Calculated properties

Task: estimate the r2SCAN result for the O-site N dopant in low-density a-InGaZnO$_{4}$ (5.24 g/cc) (½N$_{2}$ and ½O$_{2}$ reservoirs, electron chemical potential at the CBM, O site with Ga/Zn/In bonds of 1.83/1.98/2.05 Å in the defect-free cell) (remark: a learned potential made the glass; not checked against measurements, and a related check on crystals missed; one site in one model).
Answer: formation energy in charge state -1 3.89 eV